First-principles data

(110) Al5Cu surface in Pmmm, orthorhombic, 9.0 Å thick layer by HSE06 (remark: doubtful: it includes the strain energy of another functional's geometry) => surface energy 0.9 J/m2
(110) Ba3Ga4Si2 surface in C2/m, monoclinic, 4.0 Å thick layer by r²SCAN => surface energy 0.8 J/m2
(100) B2CNi2Sm surface in I4/mmm, tetragonal, 7.2 Å thick layer by HSE06 => work function 3.7 eV
S3SeSnTi in Pm, monoclinic, 2D sheet, 2-layer by HSE06+D3 => computed band gap 1.1 eV
Hf4SSe in P-6m2, hexagonal, Zr incorporated on the Hf sublattice (Zr_Hf) (3-fold site), 1 out of 16 by HSE06 => density of states within about 0.4 eV of the Fermi level 0.378 states/eV per atom
(010) Ru6V5Zn surface in Cmmm, orthorhombic, 18.9 Å thick layer by LDA => density of states within about 0.2 eV of the Fermi level 0.934 states/eV per atom
C3La5Se3Y in Cm, monoclinic by r2SCAN+SOC (remark: doubtful: it includes the strain energy of another functional's geometry) => energy of mixing from Y2CSe and La2CSe in the R-3m structure 14.15 meV/atom
CaCu4Rh in F-43m, cubic, Zn incorporated on the Cu sublattice (Zn_Cu), 1 out of 16 by optPBE-vdW => density of states within about 0.4 eV of the Fermi level 0.456 states/eV per atom
SSb2Te2 in Pm, monoclinic, 2D sheet, 1 layer thick by r2SCAN+rVV10 (remark: doubtful) => electron affinity 4.5 eV
(10-10) Ni5Pd surface in P-62m, hexagonal, 7.5 Å thick layer by HSE12s => computed band gap 0.0 eV
Sc4PtCu2Al in R-3m, (11-20) surface, 4.6 Å film by PBEsol => computed band gap 0.0 eV
Cl6ISe6W in P-1, triclinic, S incorporated on the Se sublattice (S_Se) (site 3 of 3), 1 out of 12 by SOGGA (remark: doubtful: it includes the strain energy of another functional's geometry) => substitution energy 0.0 eV
β-AuTi3 in Pm-3n, cubic, Pd incorporated on the Au sublattice (Pd_Au), 1 out of 16 by PBEsol => density of states within about 0.4 eV of the Fermi level 1.056 states/eV per atom
Cd4Zn2S5Te in Cm by r²SCAN => computed widest gap near the Fermi level 0.767 eV, computed gap between filled and empty levels 0.767 eV
B2Fe2Gd in I4/mmm, tetragonal by PBEsol => density of states within about 0.2 eV of the Fermi level 0.831 states/eV per atom, spin polarisation near the Fermi level -45.90 %, largest spin moment on one atom 6.989 μB
AgGa2LaRh in Cmme, orthorhombic, Li incorporated on the Ag sublattice (Li_Ag), 1 out of 6 by PBEsol => density of states within about 0.4 eV of the Fermi level 0.550 states/eV per atom
(001) GaRh6Sc5 surface in Immm, orthorhombic, 20.0 Å thick layer by PBEsol => surface energy 1.9 J/m2
Rh3Zn2Zr in P-3m1, trigonal by PET-MAD-S 1.6 (machine-learned potential) => volume 15 Å³/atom
Hf2S5TaTe in P1, triclinic by rVV10 => density of states within about 0.4 eV of the Fermi level 0.366 states/eV per atom
Ti2Ni-type Hf2Pt, Zr incorporated on the Hf sublattice (Zr_Hf) (14-fold site), 1 out of 16 by HSE06 => computed widest gap near the Fermi level 0.358 eV, computed gap between filled and empty levels 0.358 eV
rhombohedral Al4C3 in R-3m, rhombohedral by HSE06 => computed widest gap near the Fermi level 2.156 eV, computed gap between filled and empty levels 2.156 eV; vs experimental value: band gap 2.0 eV (approximate value)
AlInTe3 in R3m, rhombohedral, Sn incorporated on the Al sublattice (Sn_Al), 1 out of 7 by MACE-MPA-0 (machine-learned potential) (remark: doubtful: it includes the strain energy of another functional's geometry) => substitution energy 0.1 eV
(11-20) CMo2Si surface in P-6m2, hexagonal, 7.4 Å thick layer by MS-B86bl (remark: doubtful: it includes the strain energy of another functional's geometry) => surface energy 2.5 J/m2
(11-20) CaHPZn surface in P63mc, hexagonal, 7.9 Å thick layer by BLYP => electron affinity 2.1 eV
Ti2Co2NiSi4 in P-3m1, (11-20) surface, 5.7 Å film by LDA => density of states within about 0.2 eV of the Fermi level 0.619 states/eV per atom
Hf2S3Te, 2D sheet by BEEF-vdW (remark: doubtful) => electron affinity 5.1 eV
AlMg2Zn2, thin film exposing the (100) face, roughly 13 angstroms thick, using the ordered phase's crystallographic axes by HISS => work function 3.8 eV
CaF8HfLi2 in I-4, tetragonal, neutral missing F atom (v_F) (next to 1 Li), calculated in a cell of 24 atoms by HSE06 => largest shift of a host atom 0.098 Å
LaP2Rh2 in P4/nmm, tetragonal, neutral missing La atom (v_La), calculated in a cell of 40 atoms by r²SCAN => mean outward shift of the defect site's first shell of neighbours -0.018 Å, largest shift of a host atom 0.067 Å
GeNiPd in P4/nmm, tetragonal, neutral Ge-on-Ni antisite (Ge_Ni), calculated in a cell of 24 atoms by r²SCAN => density of states within about 0.4 eV of the Fermi level 0.432 states/eV per atom
(100) Cr2F8MnZn surface in C2/m, monoclinic, 10.2 Å thick layer by r²SCAN (remark: not the ground state) => mean distance to the nearest neighbour 1.980 Å, distance between the film's outermost nuclei 9.142 Å, shortest distance between two atoms 1.920 Å
(100) F2O3Sr2Ti surface in P4/nmm, tetragonal, 5.6 Å thick layer by SevenNet-l3i5 (machine-learned potential) => surface energy 0.7 J/m2